Formula & Space group & System & Functional & Remark & Result \\
\hline
silanol-terminated SiO$_2$ (α-cristobalite, (101) face) with 4.9 single ≡Si–OH sites per nm² & - & C atom (in C8H21HfO4; bonded to 3 H and C; C-C 1.51 Å; one of 2 alike) of reacted Hf(OEt)4 (turned into C8H21HfO4 (with H from the slab, on O)), adsorption density 0.61 nm⁻² & r2SCAN ΔSCF on r2SCAN+rVV10 geometries & its lab check passed, but had no case like this; other products may be lower & BE(C 1s) relative to E$_{vac}$ of the surface prior to adsorption (single-line experimental calibration) 290.41 eV \\
a-InGaZnO (In:Ga:Zn = 1:1:4) & - & O atom (bonded to 1 In and 3 Zn; 3.84 Å from the defect) at interstitial H (charge -1; as H on metal; nearest metals Zn at 1.7 Å, In at 1.8 Å, Zn at 2.6 Å, Ga at 3.2 Å and Zn at 3.2 Å) & r²SCAN & such values missed their lab check; a learned potential made the glass; usually not the lowest form at this charge & NQCC C_Q for ¹⁷O 2.33 MHz; asymmetry parameter η of the electric field gradient tensor 0.61 \\
TiN(111), with a full layer of O in the places of the next N, and H on one O in three & - & C atom (in C4H8O; bonded to 2 H and 2 C; one of 2 alike) of reacted butanal (turned into C4H9O2 (with OH from the slab, on Ti)), coverage 1.08 per nm² & RPBE ΔSCF on r2SCAN+rVV10 geometries & its lab check passed, but had no case like this; an idealized termination; other products may be lower; the hole is probably overscreened in this small cell & Fermi-referenced C 1s XPS binding energy calibrated to a single measured peak 285.17 eV \\
TiAl3 & I4/mmm & F migration by the interstitial mechanism, in the fastest direction, within the (001) plane, under 1 bar each of HF and H2, as if the solution stayed dilute and no compound formed & r2SCAN+rVV10 + harmonic transition-state theory on rescaled r2SCAN geometries and vibrations & not checked against measurements & log10 permeability in atoms/(m·s) at 100 °C -1.7; log10 permeability in atoms/(m·s) at 400 °C 6.8; log10 permeability in atoms/(m·s) at 800 °C 10.9 \\
Ru(0001) fully covered with fcc-site H & - & Cl atom (in ClF; bonded to F, and to Ru of the surface) of reacted ClF3 (split into ClF2 (on Ru) and F (on Ru)), adsorption density 0.99 nm⁻² & r2SCAN ΔSCF on r2SCAN+rVV10 geometries & its lab check passed, but had no case like this; other products may be lower & Fermi-referenced Cl 2p3/2 XPS binding energy calibrated to a single measured peak 199.24 eV \\
hexagonal PtPb & - & - & r2SCAN+SOC + Boltzmann transport & the same calculation in r2SCAN missed its lab check & EMFP at 295 K, ∥ a (ρλ product / phonon-limited resistivity) 5.21 nm; c-axis electron mean free path at 295 K, ρλ/ρ$_{ph}$ 4.77 nm; a-axis electron mean free path at 295 K (current-weighted average) 5.71 nm; current-weighted average electronic mean free path in the c direction at 295 K 5.78 nm \\
gas-phase reaction Ni(CO)3(py) → Ni(CO)2(py) + CO & - & py: pyridine & PBE0-D3(BJ) & this method missed its lab check & ΔH$_{diss}$(298 K) of the bond 107.5 kJ mol⁻¹; reaction entropy at a temperature of 298 K and a pressure of 1 bar 136 J/(mol K) \\
the reaction CC(O)CC(C)O* → CC(C)O* + CCO* on Mo(321) & - & - & rev-vdW-DF2 & not checked against measurements & reaction energy with each species adsorbed separately -0.15 eV \\
monoclinic Ga$_2$O$_3$ & #12 & β-gallia-type structure, axes b < c < a, β = 104°, in hydrostatic tension & r²SCAN & past the first instability in r2SCAN & smallest elastic wave modulus under an average linear strain of 4% -10.4 GPa; smallest elastic wave modulus under an average linear strain of 4.5% -4.9 GPa \\
clean α-Al$_2$O$_3$(0001) surface & - & reaction Al* + WCl6(g) → [1 W in Al's place, with 3 Cl adsorbed]* + AlCl3(g) at a top Al atom (originally bonded to 3 O), surface area of 1.37 nm² per cell & rev-vdW-DF2//r2SCAN+rVV10 & not checked against measurements; the new atom lies far from the old one's site & reaction energy for the conversion step -3.41 eV \\
O-vacancy defect in a-In-Ga-Zn-O of metal composition In:Ga:Zn = 4:2:3 (atomic) & - & mean over O[1In+2Zn] environments & r²SCAN & a learned potential made the glass; not checked against measurements & E − ⟨E⟩ over O sites at q = +2 -0.25 eV \\
a-Si$_3$N$_4$ with 4.3 NH$_2$/nm² and 4.3 NH/nm² & - & reaction [CH3O3S]* + MoCl5 → Cl* + [CH3O3S]MoCl4 at a full inhibitor layer of methanesulfonic acid (bound by MeSO3H + NH2* → CH3SO3* + NH3; 3.4 per nm²), less one molecule per cell,, supercell area 1.16 nm², p$_{gas}$ = 10 Pa & transition-state theory on r2SCAN+rVV10 & not checked against measurements; from a constrained structure, not a true saddle; its edge-sharing tetrahedra may be unusually reactive; one patch of a glass that a learned potential made; the slab has a lower form; with estimated vibrations & log10 of the first-order pre-exponential factor for reaction of the adsorbed species in s⁻¹ at 400 °C 13.2; lg(k/s⁻¹) for the reaction starting from the adsorbed state, 400 °C -10.6 \\
hydroxylated bixbyite In2O3(111), with 3.4 bridging OH per nm², after adsorbing 3.4 HF per nm² & - & reaction HF(g) → HF(surface, split or whole), 1.78 nm² cell & r2SCAN+rVV10 & not checked against measurements; a rebuilt layer, which a real surface needn't reach & average ΔE of reaction over the coverage range from zero to the present coverage -1.54 eV; mean reaction energy between 2.3 nm⁻² and this coverage -1.44 eV \\
Si & - & carbon-tin pair ($\mathrm{C_{i}}$–$\mathrm{Sn_{Si}}$), charge -1, spin 1/2, about Cs symmetry, nucleus: Sn with 4 Si at 2.55 to 2.63 Å, part of the defect, 3.24 Å from the atom with the most spin & PBEsol on HSE06 geometries & probably depends on the cell's size & spin density integrated over the atom's Voronoi cell 0.027 electrons \\
non-crystalline InGaZnO$_4$ & - & O atom (bonded to 1 In, 1 Ga and 2 Zn; 3.99 Å from the defect) at an O vacancy holding one H (charge -1; as H on metal; the missing O was bonded to 2 In and 1 Zn; nearest metals In at 2.0 Å, In at 2.1 Å, Zn at 2.4 Å, Ga at 2.8 Å and Ga at 2.9 Å) & LAK on r2SCAN geometries & such values missed their lab check; a learned potential made the glass; metals trap two of the electrons, and in HSE06 such forms are almost never as stable as charge +1 & NQCC C_Q for ¹⁷O -1.10 MHz \\
ZrO$_2$:Gd (Pca2₁, 6.25% cation-site substitution, 1.56% of O sites vacant for charge balance) & - & (111) film with ε$_{xx}$ = ε$_{yy}$ = 0% in the film plane, one quasirandom Zr$_{30}$Gd$_2$O$_{63}$ supercell, monodomain, index 1 for the long axis, index 3 for the polarization direction relative to fluorite & LDA & not checked against measurements & elastic constant C$_{11}$ 360 GPa; elastic constant C$_{22}$ 388 GPa; elastic constant C$_{33}$ 390 GPa; elastic constant C$_{23}$ 142 GPa; elastic constant C$_{13}$ 131 GPa; elastic constant C$_{12}$ 163 GPa \\
MoOCl$_4$ on an otherwise clean Ir(111) surface & - & adsorbed as the whole molecule, 0.98 per square nanometre & r2SCAN+rVV10 & partly dissociated, with a bond stretched by over 18%; at best metastable, as a reacted form is lower in r2SCAN+rVV10 & surface distortion energy 0.31 eV; adsorbate distortion energy 4.09 eV; ΔE$_{int}$ of the deformed adsorbate and slab -7.85 eV; E$_c$^nl contribution to E$_{ads}$ -0.92 eV; ΔZPE of adsorption 0.02 eV; highest-frequency harmonic mode of the adsorbate 759 cm-1 \\
wurtzite Al$_{0.67}$Sc$_{0.33}$N alloyed with B at 16.7% of the cation sites & - & (0001) film, ε$_{xx}$ = ε$_{yy}$ = -3%, single SQS cell (Al$_{24}$Sc$_{16}$B$_8$N$_{48}$) & r2SCAN+rVV10 & not checked against measurements & stiffened longitudinal acoustic velocity along c 8.93 km s⁻¹ \\
gaseous NiCl2(PH3) & - & name: dichloro(phosphine)nickel & ωB97M-V//ωB97X-D3(BJ) & spin-contaminated & Cl 3p contribution to the orbital from which the electron is removed in vertical ionisation 45 %; P 3p contribution to the orbital from which the electron is removed in vertical ionisation 24 %; Ni 3d contribution to the orbital from which the electron is removed in vertical ionisation 19 %; P 3s contribution to the orbital from which the electron is removed in vertical ionisation 7 %; hole-orbital RMS radius (vertical ionisation) 2.1 Å \\
an extra Cu atom in amorphous Ta40W35Si25 & - & relaxed from the largest voids, mean over sites & r²SCAN & not checked against measurements; a learned potential made the glass; the glass settled further at some sites & incorporation energy with respect to bulk Cu 0.42 eV \\
m-HfO$_2$ & - & tungsten in an interstitial position, charge state +3, total spin 1/2, approximate point group C1 & DD-PBE0 on HSE06 geometries & - & total spin population on the Hf atoms 0.11 electrons; total spin population on the O atoms 0.28 electrons; total spin population on the W atoms 0.61 electrons \\
OH-terminated m-ZrO$_2$($\bar{1}$11) (4.5 bridging OH nm⁻²) & - & surface O atom (bonded to 2 Zr; accepting an H bond from N; 0.4 Å below the adsorbate-free surface's top heavy atom) beside reacted HfCp(NMe2)3 (turned into C11H24HfN3 (with H from the slab, on O)), adsorption density 0.75 nm⁻² & r2SCAN+rVV10 & other products may be lower & length of the shortest oxygen–zirconium bond 1.99 Å; distance from O to its farthest bonded Zr neighbor 2.04 Å; H-to-acceptor distance in the hydrogen bond received from nitrogen 1.65 Å \\
orthorhombic Lu$_2$Ni$_2$Al & #71 & r2SCAN-relaxed structure, a < b < c & HSE & - & ρλ along the a axis at constant λ 9.23 ×10⁻¹⁶ Ω m²; b-axis ρ₀λ figure of merit in the constant-mean-free-path approximation 30.8 ×10⁻¹⁶ Ω m²; product of bulk resistivity and electron mean free path for current along c, with constant mean free path 13.4 ×10⁻¹⁶ Ω m²; product of bulk resistivity and electron mean free path ρ$_{0λ}$ (constant λ, conductivity averaged over directions) 13.9 ×10⁻¹⁶ Ω m² \\
(10$\bar{1}$3) twin boundary of TaN in its WC-type structure & - & - & RPBE & not checked against measurements & grain boundary energy per unit area 1.903 J/m2 \\